Calculated properties

Ag2HfO3 [C2/m] by r²SCAN => net magnetization 0.00 μB per atom
monoclinic W2Ti5O16 [No. 12] by r2SCAN+rVV10 => net magnetization 0.00 μB per atom
orthorhombic In2CaSe4 [No. 62] by HSE06+D3 => net magnetization 0.00 μB per atom
trigonal V8CrAgK7Te7O48 [No. 143] by r²SCAN => net magnetization 0.00 μB per atom
monoclinic Cr3Tl2O12 [No. 14] by r2SCAN+U => net magnetization 0.00 μB per atom
trigonal GaYTe [No. 164] by r2SCAN+rVV10 => net magnetization 0.00 μB per atom
orthorhombic gallium vanadate (GaVO4) [No. 71] by r²SCAN => net magnetization 0.00 μB per atom
orthorhombic cesium lead chloride [No. 62] by r2SCAN+rVV10 => net magnetization 0.00 μB per atom
triclinic SnZnHgCuLi3SiS8 [No. 1] by r²SCAN => net magnetization 0.00 μB per atom
orthorhombic potassium thiocyanate (KSCN) [No. 57] by r²SCAN => net magnetization 0.00 μB per atom
TiBrCl [R3m] by r2SCAN+rVV10 (remark: the magnetic order is undecided) => net magnetization 0.00 μB per atom
orthorhombic AlNiBO4 [No. 62] by r2SCAN+U => net magnetization 0.00 μB per atom